Calculated properties

Formula & Case & Method & Remark & Result \\
\hline
amorphous Si3N4 with 4.3 NH2 and 4.3 NH per nm², carrying the product of N-H* + Ru(C6H6)(chd) → N-Ru(C6H6)(chd·H)* & reaction Ru(C6H6)(chd·H)* + H2 → Ru(chd·H)(H2)* + C6H6 (with the co-reactant's H-H bond parted), 1.16 nm² of surface per supercell & optB88-vdW//r2SCAN+rVV10 & not checked against measurements; its edge-sharing tetrahedra may be unusually reactive; one patch of a glass that a learned potential made; the precursor's own reaction is doubtful; the slab has a lower form & reaction energy (from the separated reactants to the adsorbed products) -0.47 eV; reaction energy (from the separated reactants to the separated products) 0.58 eV; desorption energy of the gaseous product 1.04 eV \\
CH₂OH* dissociation into HCHO* + H* on ScSi(010) (Sc/Si termination, c < a < b setting) & - & harmonic transition-state theory on optB88-vdW//rev-vdW-DF2 & the same calculation in rev-vdW-DF2 missed its lab check on barriers & log10 of the forward rate constant in s⁻¹ (200 °C) 6.4; log10 of the forward rate constant in s⁻¹ (300 °C) 7.5; log10 of the forward rate constant in s⁻¹ (400 °C) 8.2; log10 of the backward rate constant in s⁻¹ (300 °C, per site at unit coverages) -0.5 \\
TiN(111), with a full layer of O in the places of the next N, and H on one O in three & reaction O-H* + HfCl4 → O-HfCl3* + HCl, 0.93 nm² cell & r2SCAN+rVV10 & other bonds change too & length of the new Hf-O bond in the product 2.24 Å \\
Ge-doped InGaZnO₄ (R3m, 25% of Ga sites substituted, 3.1×10²¹ cm⁻³) & ordered uncharged dopants in a crystal with separate gallium and zinc layers, r2SCAN-optimized lattice of the undoped material, spin-orbit effects ignored & TASK on r2SCAN geometries & the same calculation in HSE06 missed its lab check & optical effective mass along c (undoped host with as many electrons in rigid bands) 1.07 m_e; optical effective mass perpendicular to c (undoped host with as many electrons in rigid bands) 0.549 m_e \\